GeSi2N4 (Cc), under uniaxial strain of +1% in the [010] direction / HSE06@PBE / computed energy gap 4.61 eV
MnFeCo2 (P2/m), under uniaxial strain of +3% in the [100] direction / PBE / a-axis lattice constant 2.550 angstrom / b 3.985 angstrom / lattice constant c 4.686 angstrom / crystal density 8.090 g/cm³ / mean nearest-neighbour distance 2.444 angstrom / minimum first-shell coordination distance d_min of Fe 2.437 angstrom
Ru3RhAl4 (P4/mmm), P4/mmm order with 33% unlike pairs / r2SCAN / total-energy difference E − E(ordered Im-3m) -2.408 meV per atom
YAgO2 (P-6m2), input structure in space group P-6m2 / PBEsol / computed energy gap 0.00 eV
Si3GeSn2 (Cm) / r2SCAN / ΔEf 0.12 eV/atom
rutile SnO2 (P42/mnm), at 8 GPa / MACE-MPA-0+D3(BJ) (machine-learned potential) / bulk modulus K 230 GPa; vs experiment: SnO2 (P42/mnm) at ambient pressure: bulk modulus = 212.3 GPa (adiabatic)
AgCuS (Pnma), +1.5% uniaxial strain along [010] / PBE / longest Cu bond length in the first coordination shell 2.345 angstrom / average transverse strain -0.517 %
Al3ScN4 (P-43m), under uniaxial strain of +1.6% in the [110] direction / B3LYP / computed energy gap 4.98 eV
Sr2ZrTiO6 (Amm2), at 2 GPa / rigid-ion Morse (force field) (remark: doubtful) / cell volume per atom 13.2 Å³ per atom
ReSnS2Te2 (Imm2), +1% biaxial strain in the (100) plane / r2SCAN / cell volume per atom 28.5 Å³ per atom
InB2N3 (C2/m) / LDA (remark: doubtful: the cells may differ in a second way, such as a distortion that only some of them made, so their differences needn't come from the stated change) / computed min. direct gap 0.263 eV
MgSiN2 (magnesium silicon nitride) (R3m) / rSCAN / cell volume per atom 10.7 Å³ per atom